DFT results

When subsurface interstitial O under the Nb(110) surface (1.6 O atoms/nm², most stable site up to 2.15 Å deep) is calculated with rev-vdW-DF2, the lowest of three vibrational eigenfrequencies with only the O atom free to move is 325 1/cm, the O vibrational frequency (second highest of three modes, frozen lattice) is 344 1/cm and the vibrational wavenumber of O in the frozen host (highest of its three modes) is 572 1/cm.
We ran rev-vdW-DF2 on the saddle-point configuration for an inward O hop at the Ru(0001) surface (θ_O = 1.7 atoms/nm², between the lowest energy minima in the depth ranges 0–2.15 Å and 2.15–4.3 Å) and found that its vibrational wavenumber of O in the frozen host (lower of two modes normal to the path) is 695 1/cm and its ν_⊥(O) (higher of two modes perpendicular to the path, fixed host) is 758 1/cm.
When an interstitial oxygen impurity just beneath the (111) face of copper (8 O* per cell, areal density 15.8 nm⁻², weakest-binding one moved to its minimum-energy site 2.15–4.3 Å under the surface, other O* staying adsorbed) is calculated with rev-vdW-DF2 (remark: metastable, as a structure with a displaced host atom lies over 1 eV lower), the lowest of three vibrational eigenfrequencies with only the O atom free to move is 376 1/cm, the O vibrational frequency (second highest of three modes, frozen lattice) is 390 1/cm and the vibrational wavenumber of O in the frozen host (highest of its three modes) is 412 1/cm.
When the O penetration TS at Al3Ti(110) (Al-terminated) (θ_O = 1.4 atoms/nm², between the lowest surface minimum and the lowest subsurface minimum at depth ≤ 2.15 Å) is calculated with rev-vdW-DF2, the vibrational wavenumber of O in the frozen host (lower of two modes normal to the path) is 412 1/cm and the ν_⊥(O) (higher of two modes perpendicular to the path, fixed host) is 556 1/cm.
We ran rev-vdW-DF2 on atomic O on the Al-terminated RuAl(100) surface (1.4 O atoms/nm², most stable site) and found that its lowest of three vibrational eigenfrequencies with only the O atom free to move is 55 1/cm, its O vibrational frequency (second highest of three modes, frozen lattice) is 500 1/cm and its vibrational wavenumber of O in the frozen host (highest of its three modes) is 514 1/cm.
When an additional O atom in a-W2N (in one cell, at the most stable site, with nearby atoms W 1.99, W 2.05, W 2.25, N 2.27 Å away) is calculated with DFT-r2SCAN (remark: a learned potential made the glass), the vibration frequency of the softest of the three oxygen modes in a static host is 320 1/cm, the second-highest of the three vibrational frequencies of O in the frozen host is 493 1/cm and the vibrational frequency ν_max of O (highest of 3 modes, fixed host) is 666 1/cm.
We ran rev-vdW-DF2 on subsurface interstitial O under the Ni-terminated δ-Ni2Si(100) surface (axes b < a < c, the most weakly bound atom of an adsorbed layer of 5.7 O atoms/nm² (3 per cell), with the others left on the surface, most stable site up to 2.15 Å deep) and found that its lowest of three vibrational eigenfrequencies with only the O atom free to move is 251 1/cm, its O vibrational frequency (second highest of three modes, frozen lattice) is 454 1/cm and its vibrational wavenumber of O in the frozen host (highest of its three modes) is 712 1/cm.
We ran rev-vdW-DF2 on atomic O on the Si-terminated MnP-type RhSi(011) surface (axes b < a < c, 1.3 O atoms/nm², most stable site) and found that its lowest of three vibrational eigenfrequencies with only the O atom free to move is 168 1/cm, its O vibrational frequency (second highest of three modes, frozen lattice) is 273 1/cm and its vibrational wavenumber of O in the frozen host (highest of its three modes) is 741 1/cm.
We ran rev-vdW-DF2 on the saddle-point configuration for an inward O hop at the Pt(111) surface (θ_O = 2.1 atoms/nm², between the lowest surface minimum and the lowest subsurface minimum at depth ≤ 2.15 Å) and found that its vibrational wavenumber of O in the frozen host (lower of two modes normal to the path) is 348 1/cm and its ν_⊥(O) (higher of two modes perpendicular to the path, fixed host) is 485 1/cm.
We ran rev-vdW-DF2 on the transition state for diffusion of O into the Al-terminated θ-CuAl2(001) surface (the most weakly bound atom of an adsorbed layer of 5.5 O atoms/nm² (4 per cell), with the others left on the surface, between its most stable site up to 2.15 Å deep and that 2.15 to 4.3 Å deep) and found that its vibrational wavenumber of O in the frozen host (lower of two modes normal to the path) is 267 1/cm and its ν_⊥(O) (higher of two modes perpendicular to the path, fixed host) is 559 1/cm.
When O at a subsurface interstitial site of the Co/Si-terminated CoSi(100) surface (most stable subsurface site within 2.15 Å of the surface, 1.3 O per nm²) is calculated with rev-vdW-DF2, the lowest of three vibrational eigenfrequencies with only the O atom free to move is 483 1/cm, the O vibrational frequency (second highest of three modes, frozen lattice) is 531 1/cm and the vibrational wavenumber of O in the frozen host (highest of its three modes) is 555 1/cm.
We ran rev-vdW-DF2 on subsurface interstitial O under the Al-terminated γ-TiAl(110) surface (indices of the four-atom cell, 1.5 O atoms/nm², most stable site 2.15 to 5 Å deep) and found that its lowest of three vibrational eigenfrequencies with only the O atom free to move is 381 1/cm, its O vibrational frequency (second highest of three modes, frozen lattice) is 468 1/cm and its vibrational wavenumber of O in the frozen host (highest of its three modes) is 473 1/cm.
We ran rev-vdW-DF2 on O_ad on NiSi2(111) (Si termination) (3 O adatoms per cell (5.9 nm⁻²), the most weakly bound one in its preferred site while the rest remain adsorbed) (remark: the layer reconstructs the surface, and other reconstructions may be lower; metastable, as a structure with a displaced host atom lies lower) and found that its lowest of three vibrational eigenfrequencies with only the O atom free to move is 242 1/cm, its O vibrational frequency (second highest of three modes, frozen lattice) is 518 1/cm and its vibrational wavenumber of O in the frozen host (highest of its three modes) is 601 1/cm.
When the O penetration TS at Al3Ta(110) (Al-terminated) (the most weakly bound atom of an adsorbed layer of 10.0 O atoms/nm² (7 per cell), with the others left on the surface, between its most stable site up to 2.15 Å deep and that 2.15 to 5 Å deep) is calculated with rev-vdW-DF2, the vibrational wavenumber of O in the frozen host (lower of two modes normal to the path) is 545 1/cm and the ν_⊥(O) (higher of two modes perpendicular to the path, fixed host) is 589 1/cm.
When an additional O atom in a-TiN (single cell, lowest-energy site, Ti neighbors at 1.91, 1.95 and 2.31 Å) is calculated with DFT-r2SCAN (remark: a most stable site has a host atom moved to another place, and a lower one may have been missed; a learned potential made the glass), the vibration frequency of the softest of the three oxygen modes in a static host is 261 1/cm, the second-highest of the three vibrational frequencies of O in the frozen host is 355 1/cm and the vibrational frequency ν_max of O (highest of 3 modes, fixed host) is 499 1/cm.
When the transition state for diffusion of O into the Rh(100) surface (the most weakly bound atom of an adsorbed layer of 10.4 O atoms/nm² (6 per cell), with the others left on the surface, between its most stable site up to 2.15 Å deep and that 2.15 to 4.3 Å deep) is calculated with rev-vdW-DF2 (remark: the layer reconstructs the surface, and other reconstructions may be lower), the vibrational wavenumber of O in the frozen host (lower of two modes normal to the path) is 342 1/cm and the ν_⊥(O) (higher of two modes perpendicular to the path, fixed host) is 533 1/cm.